{"formula": "VO2(B)", "sg": "C2/m", "xc": "DFT-PBEsol", "density of states within about 0.4 eV of the Fermi level [states/eV per atom]": 0.428, "spin polarisation near the Fermi level [%]": 86.86, "largest spin moment on one atom [μB]": 1.161}
{"formula": "RuGe2", "sg": "Cmce, No. 64", "case": "(001) plane strained biaxially by -2%", "xc": "DFT-PBEsol", "density of states within about 0.4 eV of the Fermi level [states/eV per atom]": 0.586, "energy relative to the unstrained cell [meV/atom]": 5.055, "mean in-plane stress, positive in tension [GPa]": -2.115}
{"formula": "NbMo3S4Se4", "sg": "P3m1, No. 156", "case": "(0001) plane strained biaxially by +1.5%", "xc": "PBE+D3(BJ)", "density of states within about 0.4 eV of the Fermi level [states/eV per atom]": 0.213, "energy relative to the unstrained cell [meV/atom]": 5.629, "mean in-plane stress, positive in tension [GPa]": 3.373}
{"formula": "Fe7Co5Ni2", "sg": "P2/m", "case": "+2% uniaxial strain along [001], other dimensions held", "xc": "DFT-PBEsol", "density of states within about 0.4 eV of the Fermi level [states/eV per atom]": 0.887, "spin polarisation near the Fermi level [%]": -64.13, "largest spin moment on one atom [μB]": 2.709, "energy relative to the unstrained cell [meV/atom]": 3.455, "uniaxial stress, positive in tension [GPa]": 5.373}